We ran PBEsol+DMFT at 600 K with a fixed double counting, paramagnetic on rhombohedral Ni<sub>3</sub>Co<sub>3</sub>S<sub>8</sub> in R-3m, #166 and found that its paramagnet's gap by DMFT is 0.0 eV, its mass enhancement by DMFT is 1.4, its electronic heat capacity coefficient γ by DMFT, per formula unit is 23.9 mJ/(mol K²), its largest instantaneous local moment along one axis by DMFT is 1.62 μB and its paramagnet's largest lasting local moment along one axis by DMFT is 0.4 μB.
When tetragonal VTcOsP in I-4, #82 is calculated with r2SCAN meta-GGA, the theoretical band gap is 0.00 eV.